When CsErSe2 (R-3m) is calculated with PBEsol, with HSE06's band energies (remark: not converged), the c-axis hole mobility (tetragonal, trigonal or hexagonal crystal) is 6 cm2/V·s.